DFT results

Hf₃TaCN₃ (Pm3̄m), in the unit cell of Hf₃ZrCN₃; DFT (r2SCAN); mean nearest-neighbour (NN) spacing: 2.280 Å; mean Ta-site bond distance (CN = 6): 2.280 Å